DFT results

At the LDA level, RhIn3 (Cmcm) (pressure: 4 GPa) shows a DOS within ~0.2 eV of EF of 0.341 states/eV per atom. According to PBEsol, Co5Cu3 (R-3m) ((0001) in-plane biaxial strain of +2.25%, no out-of-plane cell relaxation) has a DOS within ~0.2 eV of EF of 1.089 states/eV per atom, a near-EF spin polarization of -70.65 %, a maximum spin magnetic moment on a single atom of 1.748 Bohr magnetons, a strain energy Es of 13.94 meV per atom and a mean in-plane stress (negative in compression) of 10.34 GPa. According to PBEsol, Ta3W4 (I4/mmm) has a DOS within ~0.2 eV of EF of 0.583 states/eV per atom, a G_Hill of 104.2 GPa, a Young's modulus E in the Hill approximation of 277.3 GPa, a C11 of 435.9 GPa, a C12 of 193.6 GPa and a C13 of 189.4 GPa. According to PBEsol, ordered PdGe0.5Si0.5 (P21) (using the Ni2GeSi cell parameters) has a DOS within ~0.2 eV of EF of 0.263 states/eV per atom. According to HISS, Cr3Au7 (C2/m) (remark: not the ground state) has a DOS within ~0.2 eV of EF of 0.246 states/eV per atom, a near-EF spin polarization of -1.71 % and a maximum spin magnetic moment on a single atom of 4.242 Bohr magnetons. At the PBEsol level, Ti3CoPd2Ge3 (Amm2) ((001) biaxial strain, ε = +0.5%) shows a DOS within ~0.2 eV of EF of 0.821 states/eV per atom, a strain energy Es of 0.390 meV per atom and a mean in-plane stress (negative in compression) of 1.257 GPa. According to PBEsol, Al4NAs3 (Pmm2) has a DOS within ~0.2 eV of EF of 0.046 states/eV per atom. At the MS-PBEl level, K4Au4SnPb (C2) shows a DOS within ~0.2 eV of EF of 0.284 states/eV per atom. According to PBEsol, AgCu3 (P4/nmm) has a DOS within ~0.2 eV of EF of 0.289 states/eV per atom. According to WC, hcp Al (P63/mmc) has a DOS within ~0.2 eV of EF of 0.412 states/eV per atom, a Fermi velocity averaged over the Fermi surface of 15.17 10⁵ m/s, a G_Hill of 20.92 GPa, a Young's modulus E in the Hill approximation of 57.52 GPa, an energy per atom referenced to the Pm-3n structure of -47.34 meV per atom and a ν (Hill average) of 0.375. Measurements on Al (Fm-3m) find a Young's modulus of 70 GPa (thin rod) and a Poisson's ratio of 0.34 (pure, soft). Measurements on Al (fcc, Fm-3m) find a shear modulus of 25 GPa (298 K). According to rSCAN, YHf2Al4 (I4/mmm) ((001) biaxial strain, ε = +1.6%) (remark: doubtful: the average over energy may be far from the value at the Fermi level itself, and can even change the other way) has a DOS within ~0.2 eV of EF of 0.733 states/eV per atom. At the rev-vdW-DF2+SOC level, Cu2CrBr6 (R3) shows a DOS within ~0.2 eV of EF of 0.949 states/eV per atom, a maximum spin magnetic moment on a single atom of 2.749 Bohr magnetons and a maximum absolute local orbital moment of 0.018 Bohr magnetons.